At the PBE+D3(BJ) level, a 2D slab of Ga1 In1 S1 Se1 (P6_3mc) (thickness of 2 layers) shows an E_vac − E_VBM of 5.9 eV.
According to DFT-PBEsol, the (100) surface of BaSrHf2O6 (I-42m) (11.6 Å film) has an E_vac − E_VBM of 5.9 eV.
At the DFT-PBEsol level, the (11-20) face of ordered Mg0.2Zn0.8Te (R3m) (6.5 Å thick layer) shows an E_vac − E_VBM of 5.3 eV.
According to DFT (LDA), the (10-10) face of ordered Ge0.75Si0.25 (P6_3mc) (13.9 Å thick hydrogen-passivated film) has an E_vac − E_VBM of 4.5 eV.